We ran r²SCAN on rhombohedral Pu₂Ir₃Al (R-3m) and found that its Vzz at the Al nucleus is -2.53 ×10²¹ V/m², its η of the EFG at Al is 0.23, its magnitude of CQ(Al) is 8.96 MHz and its highest Al NQR frequency is 2.66 MHz.
When Pt2ZrAl (P63/mmc) is calculated with r²SCAN, the avg. Bader vol. (Zr) is 13.1 Å³, the avg. Bader vol. (Pt) is 24.6 Å³ and the avg. Bader vol. (Al) is 6.3 Å³.
We ran r²SCAN on tetragonal Pd₇SbAs₂ (I4/mmm) and found that its avg. Bader vol. (Pd) is 16.9 Å³, its avg. Bader vol. (Sb) is 18.2 Å³ and its avg. Bader vol. (As) is 14.8 Å³.
We ran r2SCAN+rVV10 on trigonal Bi₃SBr₇ (P3m1) and found that its effective mass of electrons in the (001) plane is 0.34 m0 and its electron effective mass along c is 7.7 m0.
When NaOsCl6 (R-3) is calculated with r2SCAN+rVV10 shifted to the HSE06 gap, the ordinary index no at 589 nm (E ⊥ c) is 2.69 and the refractive index at 589 nm for light polarized along c is 2.70.
When ScTiAg (P4/nmm) is calculated with r²SCAN, the Sc-3d N(EF) per eV per Sc atom is 0.90, the Ti-3d N(EF) per eV per Ti atom is 0.80 and the Ag-4d N(EF) per eV per Ag atom is 0.025.
We ran r²SCAN on tetragonal LaPt₂AuSi (P4/nmm) and found that its imaginary part of the dielectric constant due to interband transitions at 3 eV is 12 and its imaginary part of the dielectric constant due to interband transitions at 5 eV is 8.0.
When orthorhombic Ba₂FeS₃ (Pnma) is calculated with r2SCAN+rVV10, the average Ba Bader charge is 1.46 e, the average Fe Bader charge is 0.95 e and the average S Bader charge is -1.29 e.
We ran r2SCAN+rVV10 on tetragonal RbNa₂AsS₄ (I-42m) and found that its Rb 4p orbital occupancy per atom is 6.0, its Rb 4p-band center vs. VBM (occupied states) is -9.66 eV, its As 4s orbital occupancy per atom is 1.4, its As 4s-band center vs. VBM (occupied states) is -12.52 eV, its As 4p orbital occupancy per atom is 2.7 and its S 3p orbital occupancy per atom is 4.9.
We ran r²SCAN on triclinic Rb₂Bi(ClO₄)₅ (P-1) and found that its distance to the convex hull is 132 meV atom⁻¹, its cohesive energy is 2.79 eV per atom, its density ρ is 3.35 g/cm³ and its spin-orbit-corrected formation energy per atom is -0.374 eV per atom.
When monoclinic BaOs(PO₄)₂ (C2/m) is calculated with HSE, the computed direct gap Eg^dir is 2.18 eV.
When Ca2Pd3GeSi4 (P-4m2) is calculated with r²SCAN, the width of the hyperbolic region is 0.00 eV and the mean ε2 over 800–2500 nm (interband only, no Drude term) is 35.
When monoclinic CaBiO₃ (P2₁/c) is calculated with r²SCAN, the elastic constant C44 is 56.3 GPa, the elastic constant C55 is 42.0 GPa, the elastic constant C66 is 63.3 GPa, the elastic constant C15 is -5.2 GPa, the elastic constant C25 is -16.2 GPa and the elastic constant C35 is 15.4 GPa.
We ran r2SCAN+U on tetragonal MnPtO₄ (I4₁md) and found that its electron effective mass for density of states calculations is 0.59 m0, its effective conduction band density of states (300 K) is 1.1e+19 cm^-3, its energy distance to the next-lowest conduction band with the same spin orientation is 0.50 eV, its effective mass (holes) is 2.6 m0, its valence band DOS mass is 3.5 m0 and its valence-band effective DOS at 300 K is 1.6e+20 cm^-3.
We ran r²SCAN on Na3Ca3IO8 (R-3m) and found that its mean atomic volume is 14 Å3/atom.
We ran r2SCAN+rVV10 on monoclinic Sc₂Po₃ (C2/m) and found that its plasma frequency is 0.26 eV, its root-mean-square Fermi velocity is 2.35 ×10⁵ m/s, its minimum plasma frequency is 0.24 eV and its largest principal value of ωp is 0.28 eV.
We ran r²SCAN on CuGa12Al6 (R-3) and found that its R at λ = 450 nm is 80 %, its R at λ = 550 nm is 80 %, its R at λ = 633 nm is 81 % and its R at λ = 650 nm is 82 %.
We ran r2SCAN+rVV10 on orthorhombic NaAgSrI₄ (Imma) and found that its closest Ag–I contact distance is 2.80 Å, its closest Na–I contact distance is 3.17 Å and its closest Sr–I contact distance is 3.25 Å.
When cubic TaRhSn (F-43m) is calculated with r2SCAN shifted to the HSE06 gap, the static index of refraction (electronic only) is 4.11, the electronic contribution to the dielectric constant is 16.9, the refractive index at 589 nm is 5.44, the direct optical absorption onset E_onset at 1 μm⁻¹ is 2.09 eV, the computed absorption onset energy minus bandgap is 0.47 eV and the direct optical absorption onset E_onset at 10 μm⁻¹ is 2.35 eV.
When monoclinic Mg₃Ga₂Sn₂ (C2/m) is calculated with r²SCAN, the E_form is -0.1 eV per atom.
We ran r2SCAN+rVV10 on orthorhombic MnOSe (Pnma) and found that its Mn 3d orbital occupancy per atom is 5.1, its Mn 3d-band center vs. VBM (occupied states) is -3.84 eV, its O 2p orbital occupancy per atom is 4.9, its O 2p-band center vs. VBM (occupied states) is -4.51 eV, its Se 4p orbital occupancy per atom is 4.3 and its Se 4p-band center vs. VBM (occupied states) is -3.13 eV.
When trigonal Ba₂FeIrO₆ (P-3m1) is calculated with HSE, the computed bandgap energy is 0.0 eV.
We ran r2SCAN+U shifted to the HSE06 gap on monoclinic Zn₃Fe₂Al₄O₁₂ (C2/m) and found that its direct optical absorption onset E_onset at 1 μm⁻¹ is 3.55 eV, its computed absorption onset energy minus bandgap is 0.07 eV, its direct optical absorption onset E_onset at 10 μm⁻¹ is 4.71 eV, its α_dir(589 nm) is 0.00 per μm and its theoretical maximum power conversion efficiency of a 0.5 μm thick solar cell from direct absorption is 1.0 %.
When triclinic C₁₄H₁₅NO₂S (P-1) is calculated with r2SCAN+rVV10, the energy offset between the first and second valence bands is 0.00 eV.